r2SCAN molecular dynamics run on bare Ni(111) surface, recoil ejection of Ni from the surface, outward impulse perpendicular to the surface on the uppermost Ni atom with 9 Ni–Ni bonds to the slab, recoil energy 6.479 eV, 0 K cell of area 0.62 nm², single simulation finished: restoring force on Ni at 119.49 fs = 0.71 eV/Å, restoring force on Ni at 159.71 fs = 0.39 eV/Å